Simulation summary

Formula; Space group; Case; Method; Remark; Result
InAl2As2Sb; Imm2; uniaxial strain ∥ [010]: +0.8%; PBEsol; -; "E_strain 0.435 meV/atom; stress along the uniaxial loading direction (positive for tension) 0.704 GPa"
zinc-blende InP; F-43m; +1.2% biaxial strain in the (001) plane; Vashishta (force field); -; "E_strain 2.110 meV/atom; ⟨σ∥⟩ (tension positive) 1.102 GPa"
Na9Ga4; Cmcm; -4.5% isotropic strain within the (001) plane; PET-OMat-S (machine-learned potential); -; "E_strain 14.62 meV/atom; ⟨σ∥⟩ (tension positive) -2.032 GPa"
half-Heusler TiCoSb; -; -2% isotropic strain within the (111) plane; PET-OMAD-S (machine-learned potential); -; "E_strain 10.25 meV/atom; ⟨σ∥⟩ (tension positive) -5.068 GPa"
PbSnI6; R3; +1.5% shear, axes [1-100] and [0001]; PBE+D3(BJ); -; "E_strain 0.157 meV/atom; shear stress 0.081 GPa"
Cs2Sn2Cl3Br3; P4mm; +1.6% uniaxial strain along [100]; SevenNet-l3i5 (machine-learned potential); -; "E_strain 1.181 meV/atom; stress along the uniaxial loading direction (positive for tension) 0.604 GPa"
h-BN; P63/mmc; +2.4% uniaxial strain along [1-100]; GFN1-xTB (tight binding); -; "E_strain 12.38 meV/atom; stress along the uniaxial loading direction (positive for tension) 17.86 GPa"
KLiHI; P4mm; +1.5% isotropic strain within the (100) plane; PBE; -; "E_strain 1.238 meV/atom; ⟨σ∥⟩ (tension positive) 0.524 GPa"
HfPtS4; P2/m; +2% isotropic strain within the (100) plane; vdW-DF-C09; -; "E_strain 7.348 meV/atom; ⟨σ∥⟩ (tension positive) 2.949 GPa"
Ge2Sb2Te5; Cm; (001) in-plane biaxial strain of +2%, no out-of-plane cell relaxation; PBE; doubtful; E_strain 6.120 meV/atom
wurtzite LiBr; -; uniaxially strained by -4.5% along [1-100], zero transverse strain; PBEsol; -; "E_strain 5.054 meV/atom; stress along the uniaxial loading direction (positive for tension) -1.390 GPa"
FeNiO2; C2/m; -1% isotropic strain within the (100) plane; MACE-MPA-0 (machine-learned potential); doubtful; "E_strain 1.882 meV/atom; ⟨σ∥⟩ (tension positive) -2.978 GPa"
TiWO5; Amm2; uniaxial strain ∥ [001]: +1.5%; PET-OMat-S (machine-learned potential); -; "E_strain 2.071 meV/atom; stress along the uniaxial loading direction (positive for tension) 3.264 GPa"
In2GeSiO7; Cm; +2% biaxial strain in the (010) plane; SevenNet-l3i5 (machine-learned potential); -; "E_strain 6.048 meV/atom; ⟨σ∥⟩ (tension positive) 3.801 GPa"
4H-SiC; P63mc; +3.6% biaxial strain in the (0001) plane, other dimensions held; GFN1-xTB (tight binding); -; "E_strain 44.03 meV/atom; ⟨σ∥⟩ (tension positive) 16.05 GPa"
rock-salt TiN; Fm-3m; -3% uniaxial strain along [001]; MEAM (force field); -; "E_strain 18.08 meV/atom; stress along the uniaxial loading direction (positive for tension) -21.17 GPa"